We ran DFT (r2SCAN) on SnAlPd (#216) and found that its energy of the cheapest swap of two unlike atoms is 0.20 eV. We ran r2SCAN+rVV10 on Ga$_2$CuAsSe$_2$ (#119) and found that its energy of the cheapest swap of two unlike atoms is 0.64 eV. When InZn$_3$CuS$_5$ (#20) (elements: metals) is calculated with DFT (r2SCAN), the energy of the cheapest swap of two unlike atoms is 0.27 eV. When Al$_3$Ni$_4$Mn (#166) is calculated with DFT (r2SCAN), the energy of the cheapest swap of two unlike atoms is 0.19 eV. We ran DFT (r2SCAN) on La4AgTe3 (P2/c) and found that its energy of the cheapest swap of two unlike atoms is 0.04 eV. We ran DFT (r2SCAN) on CsCl-type GaIr (#221) and found that its energy of the cheapest swap of two unlike atoms is 2.38 eV. We ran DFT (r2SCAN) on Ga$_6$Si$_5$ (#167) (elements: metals) and found that its energy of the cheapest swap of two unlike atoms is 0.22 eV. When Pd$_2$ThSi$_2$ (#139) is calculated with DFT (r2SCAN), the energy of the cheapest swap of two unlike atoms is 1.59 eV. When Fe3Sn4 (C2/m) is calculated with DFT (r2SCAN), the energy of the cheapest swap of two unlike atoms is 1.36 eV. We ran r2SCAN+rVV10 on AlLa$_2$Sb$_4$ (#115) (remark: another defect is cheaper) and found that its energy of the cheapest swap of two unlike atoms is 2.11 eV. We ran DFT (r2SCAN) on ScCuBaS$_3$ (#63) (elements: metals) and found that its energy of the cheapest swap of two unlike atoms is 2.34 eV. We ran DFT (r2SCAN) on Ag$_3$SbS$_4$ (#121) and found that its energy of the cheapest swap of two unlike atoms is 2.59 eV. We ran DFT (r2SCAN) on AlMg$_{14}$LiO$_{16}$ (#47) and found that its energy of the cheapest swap of two unlike atoms is -0.34 eV. When Pd$_2$Ni (#139) is calculated with DFT (r2SCAN), the energy of the cheapest swap of two unlike atoms is 0.39 eV. We ran r2SCANh on orthorhombic ZnSnN2 (Pna21) (elements: metals) and found that its energy of the cheapest swap of two unlike atoms is 1.20 eV. When PdNi (#166) is calculated with DFT (r2SCAN), the energy of the cheapest swap of two unlike atoms is 0.02 eV.